Relaxed structures from a DFT study of the reaction AsH3(g) + Cl* → AsH2* + HCl(g) (exchange with a surface group; the molecule's H atom bonds to the surface group's Cl atom, and the rest of the molecule stays on the surface) at a surface Ga atom on otherwise clean GaP(001)-2×4 with mixed dimers; a neighbouring P bears H

They can include metastable forms, forms that only their symmetry keeps from distorting, and reference structures, such as a clean host or a free molecule. Many lattices were held, and may come from another functional. Learned potentials proposed many of the starting structures, and made any amorphous part.

A slab (1 As, 50 Ga, 27 H and 50 P atoms), relaxed in r2SCAN+rVV10 with the first 56 atoms held:
128
Lattice="15.3776 0 0 0 15.3776 0 0 0 25" pbc="T T F"
H 0.835 0 6
H 3.01 0 6
H 6.854 0 6
H 8.524 0 6
H 10.698 0 6
H 14.543 0 6
H 3.01 3.844 6
H 4.679 3.844 6
H 6.854 3.844 6
H 10.698 3.844 6
H 12.368 3.844 6
H 14.543 3.844 6
H 0.835 7.689 6
H 3.01 7.689 6
H 6.854 7.689 6
H 8.524 7.689 6
H 10.698 7.689 6
H 14.543 7.689 6
H 3.01 11.533 6
H 4.679 11.533 6
H 6.854 11.533 6
H 10.698 11.533 6
H 12.368 11.533 6
H 14.543 11.533 6
P 1.922 0 6.929
P 5.767 0 6.929
P 9.611 0 6.929
P 13.455 0 6.929
P 1.922 3.844 6.929
P 5.767 3.844 6.929
P 9.611 3.844 6.929
P 13.455 3.844 6.929
P 1.922 7.689 6.929
P 5.767 7.689 6.929
P 9.611 7.689 6.929
P 13.455 7.689 6.929
P 1.922 11.533 6.929
P 5.767 11.533 6.929
P 9.611 11.533 6.929
P 13.455 11.533 6.929
Ga 1.922 1.922 8.288
Ga 5.767 1.922 8.288
Ga 9.611 1.922 8.288
Ga 13.455 1.922 8.288
Ga 1.922 5.767 8.288
Ga 5.767 5.767 8.288
Ga 9.611 5.767 8.288
Ga 13.455 5.767 8.288
Ga 1.922 9.611 8.288
Ga 5.767 9.611 8.288
Ga 9.611 9.611 8.288
Ga 13.455 9.611 8.288
Ga 1.922 13.455 8.288
Ga 5.767 13.455 8.288
Ga 9.611 13.455 8.288
Ga 13.455 13.455 8.288
P 3.85 1.915 9.619
P 11.561 1.913 9.619
P 7.705 1.969 9.624
P 7.704 5.718 9.6
P 3.851 5.774 9.626
P 11.561 5.776 9.625
P 3.85 9.597 9.623
P 11.562 9.594 9.622
P 7.705 9.657 9.627
P 7.704 13.403 9.602
P 3.849 13.466 9.624
P 11.562 13.469 9.624
P 0.02 1.96 9.73
P 0.021 5.738 9.741
P 0.021 9.644 9.731
P 0.02 13.427 9.739
Ga 7.736 7.673 10.89
Ga 7.737 15.363 10.882
Ga 3.907 0.008 10.951
Ga 11.66 0.009 10.956
Ga 3.911 3.839 10.996
Ga 11.533 3.84 10.989
Ga 7.764 3.86 11.025
Ga 3.917 7.686 10.96
Ga 11.654 7.686 10.962
Ga 3.916 11.529 10.982
Ga 7.765 11.545 11.026
Ga 11.528 11.53 10.975
Ga 0.041 0.011 11.119
Ga 0.046 7.698 11.125
Ga 0.079 3.844 11.203
Ga 0.081 11.53 11.187
P 5.845 7.626 12.236
P 9.674 7.629 12.19
P 5.838 15.338 12.224
P 9.679 15.338 12.184
P 5.857 3.887 12.367
P 9.631 3.886 12.397
P 5.854 11.579 12.365
P 9.633 11.577 12.398
P 2.057 0.039 12.504
P 13.392 3.831 12.529
P 2.064 7.681 12.513
P 13.402 11.516 12.522
P 13.458 0.035 12.555
P 2.092 3.833 12.578
P 13.457 7.681 12.56
P 2.084 11.523 12.572
Ga 3.12 13.505 13.416
Ga 12.379 13.485 13.413
Ga 3.249 1.911 13.523
Ga 12.244 1.918 13.521
Ga 3.195 5.776 13.478
Ga 12.307 5.767 13.475
Ga 3.174 9.569 13.479
Ga 12.319 9.576 13.476
Ga 9.565 1.847 13.6
Ga 5.932 1.864 13.606
Ga 5.777 9.546 13.574
Ga 9.719 9.528 13.566
Ga 5.764 5.824 13.839
Ga 9.74 5.844 13.82
Ga 5.629 13.52 13.805
Ga 9.87 13.534 13.796
Ga 7.75 14.501 14.728
P 7.75 8.956 14.867
P 7.752 1.461 15.105
Ga 7.76 6.471 15.249
H 7.77 9.664 16.093
H 7.696 4.757 17.584
As 7.956 6.254 17.674
H 6.478 6.536 17.907
